Calculated properties

r²SCAN+D3(BJ) run on C2H8IN in C2/m, no. 12, at 3 GPa (remark: doubtful) finished: effective mass of electrons = 0.68 m0
r²SCAN+D3(BJ) run on AuS2Cl in C2221, no. 20, +0.5% uniaxial deformation along [100] (remark: doubtful) finished: effective mass of electrons = 0.83 m0
DFT-LDA run on Pb2AlNbO6 in Fm-3m, no. 225 finished: effective mass of electrons = 0.56 m0
DFT (PBEsol) run on PInO3 in Pnma, no. 62 finished: effective mass of electrons = 1.60 m0
HSE06+D3(BJ) run on C34H22S4 in C2/m, at 1.5 GPa finished: effective mass of electrons = 1.59 m0
DFT (PBEsol) run on inverse spinel Mg2TiO4 in Imma, no. 74, +3% biaxial strain in (010), no Poisson relaxation finished: effective mass of electrons = 1.36 m0
GLLB-SC run on CdTe in P42/mnm, no. 136, +3.38% [001]/[110] shear strain finished: effective mass of electrons = 0.10 m0 [expt.: unstrained CdTe (zincblende, F-43m): electron mass = 0.1 m_e]
r²SCAN+D3(BJ) run on CO2-III in Cmce, no. 64, at 0.5 GPa finished: effective mass of electrons = 0.71 m0
WC run on In2Sc3GaN6 in Pm, no. 6 finished: effective mass of electrons = 0.22 m0
DFT-LDA run on C6H4BBrO2 in C2/c, no. 15 finished: effective mass of electrons = 1.66 m0
r²SCAN+D3(BJ) run on CSe2 in Cmce, no. 64 finished: effective mass of electrons = 1.13 m0
HISS run on Rb2Si3Te5 in C2/m, no. 12 (remark: doubtful) finished: effective mass of electrons = 0.40 m0
DFT (PBEsol) run on Mg4Ge3Se5Te2 in R3m finished: effective mass of electrons = 0.23 m0
DFT-LDA run on C4H8N10O8 in P-1, no. 2 (remark: doubtful) finished: effective mass of electrons = 3.78 m0
DFT-LDA run on Cs3RbF4 in Im-3m finished: effective mass of electrons = 0.40 m0
vdW-DF-cx run on Ba2CaB6O12 in R-3, no. 148 finished: effective mass of electrons = 0.56 m0
optB88-vdW run on C4H9PO4S in Pc, no. 7 finished: effective mass of electrons = 2.79 m0
AM05 run on MgHg2Zn2Te5 in Imm2, no. 44 finished: effective mass of electrons = 0.05 m0
r²SCAN+D4 run on C4H4N8 in P21/c, no. 14, at 1 GPa finished: effective mass of electrons = 1.51 m0
DFT (PBEsol) run on Ti3Pt3Ge2Si in Imm2, no. 44, +1.6% biaxial strain in (001), no Poisson relaxation (remark: doubtful) finished: effective mass of electrons = 0.54 m0
r²SCAN+D3(BJ) run on C8H6ClN in P-1, no. 2 (remark: doubtful) finished: effective mass of electrons = 3.38 m0
DFT (PBEsol) run on Ag3PS4 in Pmn21, no. 31, -2.4% uniaxial deformation along [010] finished: effective mass of electrons = 0.20 m0
DFT (PBEsol) run on Li2CdTe2 in P21/m, no. 11, at 1 GPa finished: effective mass of electrons = 0.35 m0
rev-vdW-DF2 run on TiSnPtS6 in R3, no. 146, +2% equibiaxial strain in (0001) (remark: doubtful: the gap is so narrow that the bands may be inverted) finished: effective mass of electrons = 1.24 m0
r²SCAN+D3(BJ) run on IBr3 in P-1, on the lattice of ICl3 (remark: doubtful) finished: effective mass of electrons = 0.27 m0
r²SCAN+D3(BJ) run on CBrN in P4/nmm, no. 129 finished: effective mass of electrons = 0.73 m0
rVV10 run on C10H20MgO12 in P-1, no. 2, at 1 GPa finished: effective mass of electrons = 1.98 m0
HSE06+D3 run on C10H6Se2 in P-1, no. 2, at 1.5 GPa finished: effective mass of electrons = 1.17 m0
DFT-LDA run on CS14 in R-3m, no. 166, +1.5% equibiaxial strain in (0001) finished: effective mass of electrons = 0.71 m0
rVV10 run on C14H8Se2 in P21/c finished: effective mass of electrons = 2.11 m0
DFT (PBEsol) run on Li2InNiF8 in Cmmm, at 9 GPa (remark: doubtful) finished: effective mass of electrons = 2.80 m0
r²SCAN-L run on ZnCdTe2 in P-4m2, +3% uniaxial strain along [110] finished: effective mass of electrons = 0.10 m0